Computed values

With rev-vdW-DF2, we obtain for outward diffusion of C at the Al-terminated θ-CuAl2(001) surface (1.4 C atoms/nm², from its most stable site up to 2.15 Å deep to that on the surface) (remark: not checked against measurements; a lower minimum on the inner side makes the barrier from there higher; the highest saddle may be that of a move along the surface; not the effective barrier, as the route passes a lower minimum that would trap the atom) a saddle-point energy relative to the initial site, ZPE not included of 0.74 eV.
Calculations on P out-diffusion at the Si-terminated tetragonal WSi2(112) surface (1.2 P/nm², most stable site at 2.15–4.3 Å depth → most stable site at depth ≤ 2.15 Å) with RPBE on rescaled rev-vdW-DF2 geometries (remark: not checked against measurements; metastable, as a structure with a displaced host atom lies over 1 eV lower; the saddle leads to a state with a displaced host atom; not the effective barrier, as the route passes a lower minimum that would trap the atom) yield a saddle-point energy relative to the initial site, ZPE not included of -0.01 eV.
With BEEF-vdW on rescaled rev-vdW-DF2 geometries, we obtain for outward diffusive transport of P at the mixed Si–Ti termination of TiSi(210) (axes b < c < a, 1.0 P atoms/nm², from its most stable site 2.15 to 4.3 Å deep to that up to 2.15 Å deep) (remark: not checked against measurements; metastable, as a structure with a displaced host atom lies over 1 eV lower; the saddle leads to a state with a displaced host atom; not the effective barrier, as the route passes a lower minimum that would trap the atom) a saddle-point energy relative to the initial site, ZPE not included of 0.84 eV.
Calculations on near-surface diffusion of atomic H into the Ru(0001) slab (most weakly bound atom of a 10.5 atoms/nm² H adlayer (6 per cell), the rest remaining adsorbed, from its most stable subsurface site within 2.15 Å of the surface to its most stable site at a depth of 2.15–4.3 Å) with r2SCAN+rVV10 on rescaled rev-vdW-DF2 geometries (remark: not checked against measurements; not the effective barrier, as the route passes a lower minimum that would trap the atom) yield a saddle-point energy relative to the initial site, ZPE not included of 0.72 eV.
Calculations on nitrogen diffusion from below toward the Ir(100) surface (1.7 N/nm², most stable site at 2.15–4.3 Å depth → most stable site at depth ≤ 2.15 Å) with BEEF-vdW on rescaled rev-vdW-DF2 geometries (remark: not checked against measurements; the real surface reconstructs, unlike this one; the saddle leads to a state with a displaced host atom; not the effective barrier, as the route passes a lower minimum that would trap the atom) yield a saddle-point energy relative to the initial site, ZPE not included of 1.62 eV.